Computed values

Within HSE06, C on O's site next to Ge on Al's site in α-Al2O3 (R-3c) (charge 0, spin 1/2, about C1 symmetry, nucleus: O with 4 Al at 1.86 to 1.99 Å, 2.74 Å from the atom with the most spin, mean of 2 alike) is found to have a smallest-magnitude principal value of the ¹⁷O hyperfine tensor of -20.3 MHz, a principal component of A(¹⁷O) with the second-largest magnitude of -20.3 MHz, a ¹⁷O principal hyperfine coupling constant (largest in magnitude) of -38.5 MHz and a core contribution to the ¹⁷O Fermi contact term of 4.44 MHz.